Relaxed structures from a DFT study of these cases:
- a 2-atom Re cluster on bare ZrN(100)
- a single Re adatom on bare ZrN(100)
- a 3-atom Re cluster on bare ZrN(100)
- a 4-atom Re cluster on bare ZrN(100)
- a 5-atom Re cluster on bare ZrN(100)
- a 6-atom Re cluster on bare ZrN(100)

They can include metastable forms and reference structures, such as a clean host or a free molecule. Learned potentials proposed many of the starting structures, and made any amorphous part.

A slab (N52Re4Zr52), relaxed in PBEsol with the first 52 atoms held:
108
Lattice="11.6696 0 0 0 11.6696 0 0 0 25.4" pbc="T T F"
N 0 0 2
Zr 2.244 0.449 2
N 4.488 0.898 2
Zr 6.732 1.346 2
N 8.977 1.795 2
Zr 11.221 2.244 2
N 1.795 2.693 2
Zr 4.04 3.142 2
N 6.284 3.591 2
Zr 8.528 4.04 2
N 10.772 4.488 2
Zr 1.346 4.937 2
N 3.591 5.386 2
Zr 5.835 5.835 2
N 8.079 6.284 2
Zr 10.323 6.732 2
N 0.898 7.181 2
Zr 3.142 7.63 2
N 5.386 8.079 2
Zr 7.63 8.528 2
N 9.874 8.977 2
Zr 0.449 9.425 2
N 2.693 9.874 2
Zr 4.937 10.323 2
N 7.181 10.772 2
Zr 9.425 11.221 2
Zr 0 0 4.289
N 2.244 0.449 4.289
Zr 4.488 0.898 4.289
N 6.732 1.346 4.289
Zr 8.977 1.795 4.289
N 11.221 2.244 4.289
Zr 1.795 2.693 4.289
N 4.04 3.142 4.289
Zr 6.284 3.591 4.289
N 8.528 4.04 4.289
Zr 10.772 4.488 4.289
N 1.346 4.937 4.289
Zr 3.591 5.386 4.289
N 5.835 5.835 4.289
Zr 8.079 6.284 4.289
N 10.323 6.732 4.289
Zr 0.898 7.181 4.289
N 3.142 7.63 4.289
Zr 5.386 8.079 4.289
N 7.63 8.528 4.289
Zr 9.874 8.977 4.289
N 0.449 9.425 4.289
Zr 2.693 9.874 4.289
N 4.937 10.323 4.289
Zr 7.181 10.772 4.289
N 9.425 11.221 4.289
N 5.386 8.079 6.439
Zr 2.251 0.443 6.549
Zr 11.221 2.244 6.541
Zr 8.521 4.046 6.549
N 11.666 0 6.582
N 4.487 0.908 6.621
Zr 6.726 1.352 6.559
N 8.976 1.8 6.582
N 1.795 2.689 6.582
Zr 4.045 3.136 6.559
N 6.285 3.58 6.621
N 10.776 4.489 6.582
Zr 1.353 4.944 6.551
N 3.589 5.378 6.62
Zr 5.838 5.799 6.564
N 8.086 6.282 6.62
Zr 10.329 6.739 6.558
N 0.887 7.18 6.621
Zr 3.106 7.626 6.565
Zr 7.666 8.532 6.564
N 9.884 8.978 6.621
Zr 0.443 9.419 6.558
N 2.685 9.876 6.62
Zr 4.933 10.359 6.564
N 7.183 10.78 6.62
Zr 9.42 11.214 6.551
Zr 5.386 8.079 8.58
Zr 11.648 0.019 8.732
Zr 8.995 1.817 8.732
Zr 1.777 2.672 8.733
Zr 10.793 4.47 8.732
Zr 4.474 0.914 8.818
Zr 6.297 3.574 8.817
Zr 3.538 5.303 8.848
N 5.839 5.825 8.756
Zr 8.16 6.232 8.85
Zr 0.881 7.168 8.818
N 3.132 7.625 8.757
N 7.64 8.533 8.756
Zr 9.891 8.99 8.818
Zr 2.611 9.926 8.85
N 4.933 10.334 8.755
Zr 7.234 10.855 8.848
N 2.216 0.456 8.865
N 6.75 1.372 8.874
N 11.221 2.244 8.872
N 4.022 3.116 8.874
N 8.555 4.032 8.865
N 1.339 4.909 8.867
N 10.348 6.715 8.873
N 0.424 9.443 8.873
N 9.433 11.249 8.867
Re 5.724 6.411 10.667
Re 3.719 7.746 10.667
Re 7.053 8.412 10.668
Re 5.048 9.748 10.667

A slab (N52Re4Zr52, net moment 3.3 μB), relaxed in RPBE with the first 52 atoms held:
108
Lattice="11.6696 0 0 0 11.6696 0 0 0 25.4" pbc="T T F"
N 0 0 2
Zr 2.244 0.449 2
N 4.488 0.898 2
Zr 6.732 1.346 2
N 8.977 1.795 2
Zr 11.221 2.244 2
N 1.795 2.693 2
Zr 4.04 3.142 2
N 6.284 3.591 2
Zr 8.528 4.04 2
N 10.772 4.488 2
Zr 1.346 4.937 2
N 3.591 5.386 2
Zr 5.835 5.835 2
N 8.079 6.284 2
Zr 10.323 6.732 2
N 0.898 7.181 2
Zr 3.142 7.63 2
N 5.386 8.079 2
Zr 7.63 8.528 2
N 9.874 8.977 2
Zr 0.449 9.425 2
N 2.693 9.874 2
Zr 4.937 10.323 2
N 7.181 10.772 2
Zr 9.425 11.221 2
Zr 0 0 4.289
N 2.244 0.449 4.289
Zr 4.488 0.898 4.289
N 6.732 1.346 4.289
Zr 8.977 1.795 4.289
N 11.221 2.244 4.289
Zr 1.795 2.693 4.289
N 4.04 3.142 4.289
Zr 6.284 3.591 4.289
N 8.528 4.04 4.289
Zr 10.772 4.488 4.289
N 1.346 4.937 4.289
Zr 3.591 5.386 4.289
N 5.835 5.835 4.289
Zr 8.079 6.284 4.289
N 10.323 6.732 4.289
Zr 0.898 7.181 4.289
N 3.142 7.63 4.289
Zr 5.386 8.079 4.289
N 7.63 8.528 4.289
Zr 9.874 8.977 4.289
N 0.449 9.425 4.289
Zr 2.693 9.874 4.289
N 4.937 10.323 4.289
Zr 7.181 10.772 4.289
N 9.425 11.221 4.289
N 0.002 0.005 6.634
Zr 2.256 0.445 6.612
Zr 11.211 2.25 6.597
N 1.792 2.694 6.649
Zr 4.031 3.139 6.567
N 6.276 3.589 6.623
Zr 1.339 4.941 6.622
Zr 10.319 6.722 6.601
N 0.9 7.182 6.642
Zr 3.152 7.628 6.6
Zr 7.626 8.527 6.612
N 9.874 8.981 6.646
Zr 0.459 9.425 6.612
N 2.704 9.865 6.639
Zr 4.943 10.317 6.61
Zr 9.423 11.234 6.6
N 4.491 0.893 6.685
Zr 6.735 1.341 6.664
N 8.978 1.797 6.655
Zr 8.528 4.041 6.703
N 10.77 4.488 6.691
N 3.585 5.384 6.685
Zr 5.837 5.842 6.663
N 8.082 6.288 6.657
N 5.389 8.083 6.691
N 7.188 10.768 6.688
N 6.733 1.332 8.818
Zr 1.791 2.679 8.836
N 3.965 3.124 8.844
N 5.832 5.849 8.817
Zr 0.898 7.199 8.835
Zr 9.913 9.006 8.826
Zr 2.682 9.871 8.831
Zr 0.038 11.654 8.824
Zr 6.138 3.563 8.93
N 8.554 4.046 8.878
Zr 10.826 4.501 8.943
N 3.127 7.648 8.947
Zr 7.187 10.754 8.95
N 9.47 11.205 8.936
N 2.249 0.445 9.022
Zr 4.452 0.866 8.957
Zr 9.061 1.756 8.969
N 11.246 2.23 8.959
N 1.347 4.94 9.034
Zr 3.539 5.398 8.959
Zr 8.145 6.355 8.972
N 10.35 6.758 8.959
Zr 5.364 8.088 8.952
N 7.663 8.563 8.953
N 0.461 9.425 9.006
N 4.929 10.302 8.961
Re 6.865 1.669 10.793
Re 6.07 5.594 10.796
Re 8.113 3.962 10.883
Re 6.086 3.556 12.133

A slab (N52Re4Zr52, net moment 2 μB), relaxed in PBEsol with the first 52 atoms held:
108
Lattice="11.6696 0 0 0 11.6696 0 0 0 25.4" pbc="T T F"
N 0 0 2
Zr 2.244 0.449 2
N 4.488 0.898 2
Zr 6.732 1.346 2
N 8.977 1.795 2
Zr 11.221 2.244 2
N 1.795 2.693 2
Zr 4.04 3.142 2
N 6.284 3.591 2
Zr 8.528 4.04 2
N 10.772 4.488 2
Zr 1.346 4.937 2
N 3.591 5.386 2
Zr 5.835 5.835 2
N 8.079 6.284 2
Zr 10.323 6.732 2
N 0.898 7.181 2
Zr 3.142 7.63 2
N 5.386 8.079 2
Zr 7.63 8.528 2
N 9.874 8.977 2
Zr 0.449 9.425 2
N 2.693 9.874 2
Zr 4.937 10.323 2
N 7.181 10.772 2
Zr 9.425 11.221 2
Zr 0 0 4.289
N 2.244 0.449 4.289
Zr 4.488 0.898 4.289
N 6.732 1.346 4.289
Zr 8.977 1.795 4.289
N 11.221 2.244 4.289
Zr 1.795 2.693 4.289
N 4.04 3.142 4.289
Zr 6.284 3.591 4.289
N 8.528 4.04 4.289
Zr 10.772 4.488 4.289
N 1.346 4.937 4.289
Zr 3.591 5.386 4.289
N 5.835 5.835 4.289
Zr 8.079 6.284 4.289
N 10.323 6.732 4.289
Zr 0.898 7.181 4.289
N 3.142 7.63 4.289
Zr 5.386 8.079 4.289
N 7.63 8.528 4.289
Zr 9.874 8.977 4.289
N 0.449 9.425 4.289
Zr 2.693 9.874 4.289
N 4.937 10.323 4.289
Zr 7.181 10.772 4.289
N 9.425 11.221 4.289
Zr 2.256 0.446 6.549
Zr 11.207 2.25 6.542
Zr 4.03 3.139 6.514
Zr 10.318 6.72 6.545
Zr 3.155 7.628 6.545
Zr 0.458 9.424 6.545
Zr 9.421 11.234 6.543
N 0.003 0.002 6.58
N 4.489 0.894 6.618
Zr 6.735 1.34 6.593
N 8.979 1.795 6.591
N 1.79 2.693 6.591
N 6.274 3.589 6.552
Zr 8.528 4.041 6.632
N 10.772 4.488 6.624
Zr 1.338 4.941 6.559
N 3.584 5.385 6.619
Zr 5.838 5.844 6.592
N 8.083 6.289 6.59
N 0.901 7.183 6.585
N 5.389 8.086 6.622
Zr 7.625 8.526 6.553
N 9.876 8.98 6.588
N 2.701 9.867 6.583
Zr 4.944 10.319 6.555
N 7.187 10.767 6.62
N 6.72 1.333 8.724
Zr 1.792 2.682 8.736
N 5.82 5.843 8.724
Zr 0.898 7.197 8.732
Zr 9.908 9.005 8.726
Zr 2.689 9.868 8.731
Zr 0.035 11.657 8.724
Zr 4.442 0.868 8.83
Zr 9.067 1.752 8.848
N 11.249 2.23 8.848
N 3.962 3.125 8.758
Zr 6.138 3.562 8.806
N 8.559 4.047 8.786
Zr 10.831 4.502 8.826
Zr 3.533 5.394 8.832
N 10.356 6.76 8.848
N 3.126 7.65 8.841
Zr 5.365 8.097 8.832
N 7.667 8.567 8.841
Zr 7.187 10.747 8.829
N 9.476 11.203 8.827
N 2.244 0.442 8.891
N 1.345 4.941 8.905
Zr 8.15 6.362 8.85
N 0.462 9.426 8.875
N 4.927 10.301 8.855
Re 6.895 1.676 10.639
Re 6.104 5.604 10.643
Re 8.082 3.959 10.718
Re 6.011 3.544 11.859

A slab (N52Re5Zr52, net moment 2 μB), relaxed in r2SCAN+rVV10 with the first 52 atoms held:
109
Lattice="11.6696 0 0 0 11.6696 0 0 0 25.4" pbc="T T F"
N 0 0 2
Zr 2.244 0.449 2
N 4.488 0.898 2
Zr 6.732 1.346 2
N 8.977 1.795 2
Zr 11.221 2.244 2
N 1.795 2.693 2
Zr 4.04 3.142 2
N 6.284 3.591 2
Zr 8.528 4.04 2
N 10.772 4.488 2
Zr 1.346 4.937 2
N 3.591 5.386 2
Zr 5.835 5.835 2
N 8.079 6.284 2
Zr 10.323 6.732 2
N 0.898 7.181 2
Zr 3.142 7.63 2
N 5.386 8.079 2
Zr 7.63 8.528 2
N 9.874 8.977 2
Zr 0.449 9.425 2
N 2.693 9.874 2
Zr 4.937 10.323 2
N 7.181 10.772 2
Zr 9.425 11.221 2
Zr 0 0 4.289
N 2.244 0.449 4.289
Zr 4.488 0.898 4.289
N 6.732 1.346 4.289
Zr 8.977 1.795 4.289
N 11.221 2.244 4.289
Zr 1.795 2.693 4.289
N 4.04 3.142 4.289
Zr 6.284 3.591 4.289
N 8.528 4.04 4.289
Zr 10.772 4.488 4.289
N 1.346 4.937 4.289
Zr 3.591 5.386 4.289
N 5.835 5.835 4.289
Zr 8.079 6.284 4.289
N 10.323 6.732 4.289
Zr 0.898 7.181 4.289
N 3.142 7.63 4.289
Zr 5.386 8.079 4.289
N 7.63 8.528 4.289
Zr 9.874 8.977 4.289
N 0.449 9.425 4.289
Zr 2.693 9.874 4.289
N 4.937 10.323 4.289
Zr 7.181 10.772 4.289
N 9.425 11.221 4.289
N 6.285 3.592 6.487
N 0.009 0.002 6.611
Zr 2.253 0.455 6.564
N 4.487 0.893 6.642
Zr 6.729 1.317 6.599
N 8.98 1.798 6.649
Zr 11.226 2.25 6.575
Zr 4.008 3.148 6.575
Zr 8.556 4.052 6.599
Zr 1.355 4.934 6.576
N 3.575 5.389 6.63
Zr 5.818 5.862 6.576
N 8.077 6.293 6.64
Zr 10.316 6.725 6.568
N 0.899 7.178 6.624
Zr 3.155 7.608 6.56
Zr 7.625 8.532 6.575
N 9.87 8.979 6.61
Zr 0.45 9.424 6.569
N 2.695 9.864 6.624
Zr 4.939 10.319 6.574
Zr 9.424 11.229 6.57
N 1.789 2.693 6.68
N 10.789 4.489 6.66
N 5.384 8.085 6.681
N 7.184 10.761 6.654
Zr 6.267 3.603 8.67
N 6.745 1.342 8.797
N 4.025 3.14 8.762
N 8.537 4.037 8.797
N 5.824 5.846 8.763
Zr 0.867 7.207 8.786
Zr 9.9 9.007 8.78
Zr 2.673 9.848 8.782
Zr 0.024 11.644 8.78
N 2.235 0.411 8.879
Zr 4.427 0.8 8.917
Zr 9.075 1.735 8.885
N 11.247 2.23 8.919
Zr 1.789 2.653 8.917
Zr 10.793 4.505 8.87
N 1.315 4.945 8.868
Zr 8.14 6.384 8.917
N 10.339 6.76 8.904
N 3.122 7.643 8.852
Zr 5.4 8.092 8.918
N 7.653 8.56 8.886
N 0.456 9.424 8.931
N 4.927 10.285 8.912
Zr 7.191 10.752 8.868
N 9.444 11.218 8.91
Zr 3.49 5.446 9.084
Re 6.597 1.891 10.727
Re 4.51 3.171 10.73
Re 7.973 3.964 10.727
Re 5.981 5.389 10.731
Re 3.857 5.199 11.757

A slab (N52Re5Zr52), relaxed in r2SCAN+rVV10 with the first 52 atoms held:
109
Lattice="11.6696 0 0 0 11.6696 0 0 0 25.4" pbc="T T F"
N 0 0 2
Zr 2.244 0.449 2
N 4.488 0.898 2
Zr 6.732 1.346 2
N 8.977 1.795 2
Zr 11.221 2.244 2
N 1.795 2.693 2
Zr 4.04 3.142 2
N 6.284 3.591 2
Zr 8.528 4.04 2
N 10.772 4.488 2
Zr 1.346 4.937 2
N 3.591 5.386 2
Zr 5.835 5.835 2
N 8.079 6.284 2
Zr 10.323 6.732 2
N 0.898 7.181 2
Zr 3.142 7.63 2
N 5.386 8.079 2
Zr 7.63 8.528 2
N 9.874 8.977 2
Zr 0.449 9.425 2
N 2.693 9.874 2
Zr 4.937 10.323 2
N 7.181 10.772 2
Zr 9.425 11.221 2
Zr 0 0 4.289
N 2.244 0.449 4.289
Zr 4.488 0.898 4.289
N 6.732 1.346 4.289
Zr 8.977 1.795 4.289
N 11.221 2.244 4.289
Zr 1.795 2.693 4.289
N 4.04 3.142 4.289
Zr 6.284 3.591 4.289
N 8.528 4.04 4.289
Zr 10.772 4.488 4.289
N 1.346 4.937 4.289
Zr 3.591 5.386 4.289
N 5.835 5.835 4.289
Zr 8.079 6.284 4.289
N 10.323 6.732 4.289
Zr 0.898 7.181 4.289
N 3.142 7.63 4.289
Zr 5.386 8.079 4.289
N 7.63 8.528 4.289
Zr 9.874 8.977 4.289
N 0.449 9.425 4.289
Zr 2.693 9.874 4.289
N 4.937 10.323 4.289
Zr 7.181 10.772 4.289
N 9.425 11.221 4.289
N 0 0 6.497
Zr 2.272 0.453 6.612
Zr 6.727 1.339 6.579
N 8.967 1.796 6.63
Zr 11.217 2.272 6.612
N 1.795 2.702 6.63
Zr 4.027 3.132 6.562
N 6.28 3.586 6.631
Zr 8.54 4.029 6.561
Zr 1.337 4.942 6.577
N 3.584 5.39 6.632
Zr 5.835 5.835 6.575
N 8.085 6.279 6.632
Zr 10.332 6.728 6.577
Zr 3.13 7.64 6.561
N 5.389 8.084 6.631
Zr 7.643 8.538 6.562
N 9.874 8.967 6.63
Zr 0.453 9.397 6.612
N 2.702 9.873 6.63
Zr 4.942 10.331 6.58
Zr 9.397 11.216 6.612
N 4.497 0.899 6.678
N 10.77 4.496 6.682
N 0.9 7.173 6.682
N 7.173 10.77 6.678
Zr 0.001 0 8.705
N 11.218 2.25 8.747
N 0.451 9.419 8.746
N 2.253 0.452 8.754
Zr 6.262 3.612 8.784
Zr 3.61 5.409 8.785
Zr 8.06 6.26 8.785
Zr 5.407 8.058 8.784
N 9.417 11.217 8.754
Zr 4.477 0.904 8.924
N 6.697 1.363 8.893
Zr 8.922 1.831 8.937
Zr 1.826 2.75 8.94
N 4.052 3.171 8.874
N 8.5 4.05 8.873
Zr 10.768 4.476 8.935
N 1.364 4.972 8.893
N 5.835 5.835 8.935
N 10.305 6.697 8.893
Zr 0.901 7.193 8.936
N 3.17 7.619 8.875
N 7.617 8.499 8.874
Zr 9.843 8.919 8.94
Zr 2.747 9.839 8.937
N 4.972 10.306 8.892
Zr 7.193 10.766 8.925
Re 11.312 1.771 10.738
Re 0.355 9.897 10.738
Re 1.794 0.367 10.753
Re 9.876 11.304 10.752
Re 0.002 0 12.42

A slab (N52Re5Zr52, net moment 1.2 μB), relaxed in RPBE with the first 52 atoms held:
109
Lattice="11.6696 0 0 0 11.6696 0 0 0 25.4" pbc="T T F"
N 0 0 2
Zr 2.244 0.449 2
N 4.488 0.898 2
Zr 6.732 1.346 2
N 8.977 1.795 2
Zr 11.221 2.244 2
N 1.795 2.693 2
Zr 4.04 3.142 2
N 6.284 3.591 2
Zr 8.528 4.04 2
N 10.772 4.488 2
Zr 1.346 4.937 2
N 3.591 5.386 2
Zr 5.835 5.835 2
N 8.079 6.284 2
Zr 10.323 6.732 2
N 0.898 7.181 2
Zr 3.142 7.63 2
N 5.386 8.079 2
Zr 7.63 8.528 2
N 9.874 8.977 2
Zr 0.449 9.425 2
N 2.693 9.874 2
Zr 4.937 10.323 2
N 7.181 10.772 2
Zr 9.425 11.221 2
Zr 0 0 4.289
N 2.244 0.449 4.289
Zr 4.488 0.898 4.289
N 6.732 1.346 4.289
Zr 8.977 1.795 4.289
N 11.221 2.244 4.289
Zr 1.795 2.693 4.289
N 4.04 3.142 4.289
Zr 6.284 3.591 4.289
N 8.528 4.04 4.289
Zr 10.772 4.488 4.289
N 1.346 4.937 4.289
Zr 3.591 5.386 4.289
N 5.835 5.835 4.289
Zr 8.079 6.284 4.289
N 10.323 6.732 4.289
Zr 0.898 7.181 4.289
N 3.142 7.63 4.289
Zr 5.386 8.079 4.289
N 7.63 8.528 4.289
Zr 9.874 8.977 4.289
N 0.449 9.425 4.289
Zr 2.693 9.874 4.289
N 4.937 10.323 4.289
Zr 7.181 10.772 4.289
N 9.425 11.221 4.289
N 6.284 3.593 6.53
N 0.008 0.001 6.634
Zr 2.252 0.454 6.604
Zr 6.728 1.323 6.644
Zr 11.227 2.249 6.614
Zr 4.012 3.15 6.616
Zr 8.55 4.049 6.644
Zr 1.356 4.934 6.616
Zr 5.82 5.858 6.617
Zr 10.317 6.725 6.607
N 0.9 7.177 6.645
Zr 3.154 7.607 6.597
Zr 7.625 8.533 6.616
N 9.872 8.979 6.634
Zr 0.451 9.423 6.602
N 2.696 9.863 6.646
Zr 4.94 10.319 6.613
Zr 9.424 11.228 6.608
N 4.487 0.895 6.67
N 8.978 1.798 6.671
N 1.793 2.693 6.706
N 10.785 4.488 6.683
N 3.578 5.388 6.66
N 8.076 6.291 6.669
N 5.385 8.082 6.706
N 7.184 10.766 6.677
Zr 6.264 3.605 8.741
N 4.023 3.139 8.841
N 5.825 5.85 8.842
Zr 0.867 7.207 8.833
Zr 9.9 9.006 8.83
Zr 2.673 9.849 8.83
Zr 0.025 11.644 8.83
N 6.744 1.338 8.885
Zr 9.083 1.73 8.925
N 8.54 4.039 8.882
Zr 10.797 4.506 8.916
N 1.318 4.947 8.949
N 3.122 7.643 8.932
Zr 7.192 10.746 8.914
N 2.232 0.41 8.962
Zr 4.421 0.792 8.964
N 11.248 2.229 9.008
Zr 1.78 2.651 8.964
Zr 8.146 6.391 8.964
N 10.343 6.761 8.985
Zr 5.398 8.1 8.963
N 7.655 8.56 8.971
N 0.455 9.423 9.002
N 4.925 10.285 8.998
N 9.446 11.214 8.992
Zr 3.486 5.449 9.172
Re 6.593 1.888 10.832
Re 4.496 3.167 10.837
Re 7.977 3.965 10.829
Re 5.983 5.4 10.838
Re 3.843 5.211 11.89

A slab (N52Re5Zr52, net moment 0.6 μB), relaxed in PBEsol with the first 52 atoms held:
109
Lattice="11.6696 0 0 0 11.6696 0 0 0 25.4" pbc="T T F"
N 0 0 2
Zr 2.244 0.449 2
N 4.488 0.898 2
Zr 6.732 1.346 2
N 8.977 1.795 2
Zr 11.221 2.244 2
N 1.795 2.693 2
Zr 4.04 3.142 2
N 6.284 3.591 2
Zr 8.528 4.04 2
N 10.772 4.488 2
Zr 1.346 4.937 2
N 3.591 5.386 2
Zr 5.835 5.835 2
N 8.079 6.284 2
Zr 10.323 6.732 2
N 0.898 7.181 2
Zr 3.142 7.63 2
N 5.386 8.079 2
Zr 7.63 8.528 2
N 9.874 8.977 2
Zr 0.449 9.425 2
N 2.693 9.874 2
Zr 4.937 10.323 2
N 7.181 10.772 2
Zr 9.425 11.221 2
Zr 0 0 4.289
N 2.244 0.449 4.289
Zr 4.488 0.898 4.289
N 6.732 1.346 4.289
Zr 8.977 1.795 4.289
N 11.221 2.244 4.289
Zr 1.795 2.693 4.289
N 4.04 3.142 4.289
Zr 6.284 3.591 4.289
N 8.528 4.04 4.289
Zr 10.772 4.488 4.289
N 1.346 4.937 4.289
Zr 3.591 5.386 4.289
N 5.835 5.835 4.289
Zr 8.079 6.284 4.289
N 10.323 6.732 4.289
Zr 0.898 7.181 4.289
N 3.142 7.63 4.289
Zr 5.386 8.079 4.289
N 7.63 8.528 4.289
Zr 9.874 8.977 4.289
N 0.449 9.425 4.289
Zr 2.693 9.874 4.289
N 4.937 10.323 4.289
Zr 7.181 10.772 4.289
N 9.425 11.221 4.289
Zr 2.251 0.455 6.546
N 6.285 3.592 6.46
Zr 10.318 6.723 6.548
Zr 3.154 7.61 6.541
Zr 0.45 9.424 6.54
Zr 9.422 11.227 6.548
N 0.006 0 6.58
N 4.486 0.893 6.608
Zr 6.728 1.321 6.581
N 8.979 1.796 6.61
Zr 11.225 2.251 6.555
N 1.791 2.694 6.639
Zr 4.01 3.148 6.558
Zr 8.552 4.05 6.581
N 10.786 4.488 6.618
Zr 1.354 4.934 6.555
N 3.576 5.391 6.607
Zr 5.822 5.86 6.558
N 8.079 6.293 6.608
N 0.899 7.179 6.589
N 5.385 8.084 6.638
Zr 7.625 8.532 6.556
N 9.874 8.978 6.579
N 2.694 9.865 6.587
Zr 4.941 10.321 6.554
N 7.184 10.764 6.615
Zr 6.266 3.603 8.619
N 4.024 3.128 8.745
N 5.836 5.852 8.746
Zr 0.872 7.202 8.736
Zr 9.898 9.005 8.73
Zr 2.675 9.849 8.73
Zr 0.024 11.648 8.73
Zr 4.422 0.791 8.845
N 6.743 1.34 8.789
Zr 9.081 1.731 8.814
Zr 1.774 2.655 8.841
N 8.537 4.038 8.787
Zr 10.801 4.506 8.803
N 1.314 4.947 8.841
Zr 8.147 6.39 8.845
N 3.12 7.648 8.826
Zr 5.394 8.105 8.839
Zr 7.192 10.743 8.802
N 2.232 0.41 8.853
N 11.246 2.226 8.888
N 10.343 6.764 8.866
N 7.657 8.559 8.861
N 0.454 9.424 8.875
N 4.924 10.286 8.878
N 9.447 11.214 8.873
Zr 3.489 5.448 9.001
Re 6.583 1.912 10.683
Re 4.509 3.183 10.685
Re 7.948 3.962 10.68
Re 5.971 5.381 10.687
Re 3.838 5.212 11.691

A slab (N52Re5Zr52), relaxed in RPBE with the first 52 atoms held:
109
Lattice="11.6696 0 0 0 11.6696 0 0 0 25.4" pbc="T T F"
N 0 0 2
Zr 2.244 0.449 2
N 4.488 0.898 2
Zr 6.732 1.346 2
N 8.977 1.795 2
Zr 11.221 2.244 2
N 1.795 2.693 2
Zr 4.04 3.142 2
N 6.284 3.591 2
Zr 8.528 4.04 2
N 10.772 4.488 2
Zr 1.346 4.937 2
N 3.591 5.386 2
Zr 5.835 5.835 2
N 8.079 6.284 2
Zr 10.323 6.732 2
N 0.898 7.181 2
Zr 3.142 7.63 2
N 5.386 8.079 2
Zr 7.63 8.528 2
N 9.874 8.977 2
Zr 0.449 9.425 2
N 2.693 9.874 2
Zr 4.937 10.323 2
N 7.181 10.772 2
Zr 9.425 11.221 2
Zr 0 0 4.289
N 2.244 0.449 4.289
Zr 4.488 0.898 4.289
N 6.732 1.346 4.289
Zr 8.977 1.795 4.289
N 11.221 2.244 4.289
Zr 1.795 2.693 4.289
N 4.04 3.142 4.289
Zr 6.284 3.591 4.289
N 8.528 4.04 4.289
Zr 10.772 4.488 4.289
N 1.346 4.937 4.289
Zr 3.591 5.386 4.289
N 5.835 5.835 4.289
Zr 8.079 6.284 4.289
N 10.323 6.732 4.289
Zr 0.898 7.181 4.289
N 3.142 7.63 4.289
Zr 5.386 8.079 4.289
N 7.63 8.528 4.289
Zr 9.874 8.977 4.289
N 0.449 9.425 4.289
Zr 2.693 9.874 4.289
N 4.937 10.323 4.289
Zr 7.181 10.772 4.289
N 9.425 11.221 4.289
N 0 0 6.536
Zr 6.726 1.339 6.617
Zr 4.03 3.133 6.6
Zr 8.537 4.03 6.6
Zr 1.339 4.943 6.616
Zr 5.835 5.835 6.616
Zr 10.331 6.727 6.617
Zr 3.132 7.639 6.6
Zr 7.64 8.537 6.6
Zr 4.943 10.331 6.617
Zr 2.27 0.453 6.654
N 4.496 0.899 6.711
N 8.968 1.796 6.664
Zr 11.217 2.27 6.653
N 1.796 2.701 6.664
N 6.28 3.585 6.653
N 10.77 4.496 6.712
N 3.585 5.39 6.653
N 8.085 6.28 6.653
N 0.9 7.174 6.712
N 5.389 8.085 6.653
N 9.874 8.968 6.664
Zr 0.452 9.399 6.653
N 2.701 9.873 6.664
N 7.174 10.77 6.711
Zr 9.399 11.217 6.654
Zr 0 0 8.768
N 2.255 0.453 8.821
N 11.217 2.255 8.82
Zr 6.261 3.613 8.835
Zr 3.612 5.409 8.835
Zr 8.057 6.26 8.835
Zr 5.409 8.057 8.835
N 0.452 9.415 8.82
N 9.414 11.217 8.821
Zr 4.482 0.905 8.987
N 6.697 1.364 8.974
Zr 8.914 1.833 8.992
Zr 1.832 2.756 8.993
N 4.053 3.172 8.955
N 8.498 4.052 8.956
Zr 10.765 4.482 8.989
N 1.364 4.973 8.975
N 5.835 5.835 9.015
N 10.305 6.697 8.975
Zr 0.904 7.188 8.99
N 3.172 7.617 8.956
N 7.617 8.498 8.955
Zr 9.837 8.913 8.993
Zr 2.756 9.836 8.992
N 4.973 10.306 8.974
Zr 7.188 10.765 8.987
Re 1.792 0.365 10.84
Re 11.307 1.788 10.834
Re 0.363 9.882 10.834
Re 9.877 11.305 10.84
Re -0.001 0 12.545
